First-principles data

cubic CaPtP (space group P2_13) / PBEsol / calculated E_g: 0.00 eV
trigonal Pd2In3 (space group P-3m1), hafnium dopant on a palladium site, 1 in 12 / PET-OMAD-S (machine-learned potential) / substitutional energy: 2.16 eV
chalcopyrite CdSiAs2, nitrogen dopant on an arsenic site, 1 in 16 / PBEsol / calculated widest band gap in the vicinity of the Fermi level: 0.330 eV / calculated highest occupied to lowest unoccupied eigenvalue gap: 0.330 eV [measured: undoped CdSiAs2 (chalcopyrite, I-42d): band gap 1.55 eV (298 K, direct)]
orthorhombic LiMgInO3 (space group Imm2), (010) face, 6.4 Å film / HSEsol / ionization energy: 6.28 eV
T′-La2CuO4 (space group I4/mmm), scandium dopant on a copper site, 1 in 5 / r2SCAN / density of electronic states g(E) within roughly 0.4 eV on either side of the Fermi level: 0.091 states/eV per atom
triclinic In7As2Sb5 (space group P1), gallium dopant on an indium site (site 1 of 7), 1 in 14 / r2SCAN / cell parameter a: 4.524 Å / b: 10.12 Å / lattice parameter c: 11.09 Å / average distance from the dopant site to its 4 nearest neighbors: 2.671 Å / relative change in volume per atom: -1.369 %
tetragonal VNi12Sb3 (space group P4/mmm), aluminum dopant on a nickel site (site 5 of 5), 8.33% Al / r2SCAN / density of electronic states g(E) within roughly 0.4 eV on either side of the Fermi level: 0.734 states/eV per atom
CaMgP2TeSe5 (space group P1) / PBE0 / calculated E_g: 3.32 eV
ilmenite-type ZnGeO3 (space group R-3) / r2SCAN0 / calculated widest band gap in the vicinity of the Fermi level: 5.650 eV / calculated highest occupied to lowest unoccupied eigenvalue gap: 5.650 eV
InSiS3, neutral silicon antisite on the indium site in a sheet, 30-atom cell / LAK / net magnetic moment of the simulation cell (spin only): 1 Bohr magnetons / largest on-site spin moment: 0.235 Bohr magnetons
rhombohedral SrAu6Si (space group R-3m), (10-10) face, 5.8 Å film / HSE06 (remark: doubtful) / work function Φ: 4.31 eV
ZrCuGa (space group P-6m2), (11-20) surface, 8.3 Å film / r2SCAN+D3(BJ)-ATM (remark: doubtful: the cells may differ in a second way, such as a distortion that only some of them made, so their differences needn't come from the stated change) / work function Φ: 4.36 eV
hexagonal La3NiIn3Ge2 (space group P-62m), (10-10) face, 12.9 Å film / PBEsol / calculated E_g: 0.00 eV
tetragonal MoPt2Cu (space group P4/mmm), tungsten dopant on a molybdenum site, 1 in 8 / PBEsol / substitutional energy: 0.06 eV
hexagonal ZrAuGa (space group P6_3mc), (11-20) face, 8.7 Å film / r2SCAN / work function Φ: 4.54 eV
triclinic Li2CdSiSeS2Te (space group P1) / LDA (remark: doubtful: it includes the strain energy of another functional's geometry) / energy of mixing ΔE_mix (reference states: Li2CdSiSe3Te and Li2CdSiS3Te, both in space group Cm): -3.933 meV/atom